Crystal & Space group & System & Functional & Remark & Change in relaxed cleavage energy per rhenium atom (energy of segregation from the crystal to the cleaved surface, negative means embrittlement) [eV] & Relative change in relaxed cleavage energy compared with the pristine crystal [%] \\
\hline
cubic Mo & No. 229 & cleavage along a (100) plane doped with Re at Mo sites, 2.52 Re per nm² or 1 per 4 primitive cells of the plane, neutral cell, cut between atomic planes 1.58 Å apart & r2SCAN & this method missed its lab check; r2SCAN probably overstates the clean faces' magnetism & 0.11 & 0.6 \\